We ran DFT-HSE06 on ordered Hf1.5Zr0.5BiP(11-20) in P3m1 (7.6-Å-thick slab) and found that its work function is 4.04 eV.
We ran DFT (LDA) on a vanadium-for-Ta substitution (4-fold site) in ordered TaWS3.5Te0.5 in P1 (1 of 4 replaced) and found that its density of states within about 0.4 eV of the Fermi level is 0.496 states/eV per atom, its net spin moment of the cell is 0.004 μB and its largest spin moment on one atom is 0.002 μB.
We ran r2SCAN+SOC on HfCuSi2(100) in P4/nmm (7.3-Å-thick slab) and found that its density of states within about 0.2 eV of the Fermi level is 0.505 states/eV per atom.
When a N-for-O substitution (4-fold site) in Ca2ScMoO6 in C2/m (dopant: N, 8.33%) is calculated with DFT-PBEsol, the density of states within about 0.4 eV of the Fermi level is 0.255 states/eV per atom, the spin polarisation near the Fermi level is 34.37 %, the net spin moment of the cell is 0.849 μB and the largest spin moment on one atom is 0.408 μB.
We ran EAM (force field) on the (100) surface of Ta5Mo4 in I4/mmm (14.5 Å film) and found that its surface energy is 2.39 J/m2.
We ran DFT (LDA) on the (100) surface of LaPdNiSb2 in P4/nmm (4.6 Å film) (remark: doubtful: it includes the strain energy of another functional's geometry) and found that its surface energy is 0.97 J/m2.
We ran PET-OMAD-S (machine-learned potential) on ScHf2Zr4 in R-3m and found that its volume is 22.3 Å³/atom.
We ran optPBE-vdW on Y2InGaAl3N7 in Cm and found that its electron effective mass is 0.28 m_e.